ScPtGe (Pnma)
functional: r2SCAN-L
remark: doubtful: it includes the strain energy of another functional's geometry
heat of formation: -1.04 eV/atom

CoNbGe2 (P4/nmm, tetragonal)
functional: PET-OMat-S (machine-learned potential)
heat of formation: -0.31 eV/atom

Zr2SeS (Imma, orthorhombic)
functional: MACE-MPA-0 (machine-learned potential)
heat of formation: -1.32 eV/atom

Y3Sc2 (R-3m, rhombohedral)
functional: LDA
remark: doubtful: it includes the strain energy of another functional's geometry
heat of formation: 0.10 eV/atom